Simulation summary

RbCu2F6 [I41/amd], bands: r2scan by constrained RPA (on r²SCAN's bands without spin) -> on-site Coulomb repulsion U in the frontier d bands from constrained RPA 5.0 eV, cRPA Hund's coupling J for the frontier d bands 0.53 eV, U/W (cRPA, frontier d bands) 2.95
CuF2 (copper difluoride) [Pbcn] by constrained RPA (on PBEsol's bands without spin) -> on-site Coulomb repulsion U in the frontier d bands from constrained RPA 8.1 eV, cRPA Hund's coupling J for the frontier d bands 0.64 eV, U/W (cRPA, frontier d bands) 2.96, ratio of the intersite electron-transfer energy cost to the hopping-induced orbital broadening 4.65
CrCs2I4 [Cmce] by constrained RPA (on PBEsol's bands without spin) -> on-site Coulomb repulsion U in the frontier d bands from constrained RPA 3.3 eV, cRPA Hund's coupling J for the frontier d bands 0.39 eV, U/W (cRPA, frontier d bands) 1.47, ratio of the intersite electron-transfer energy cost to the hopping-induced orbital broadening 1.28
VBrCl [P3m1] by constrained RPA (on PBEsol's bands without spin) -> on-site Coulomb repulsion U in the frontier d bands from constrained RPA 3.2 eV, cRPA Hund's coupling J for the frontier d bands 0.40 eV, U/W (cRPA, frontier d bands) 2.54, ratio of the intersite electron-transfer energy cost to the hopping-induced orbital broadening 2.74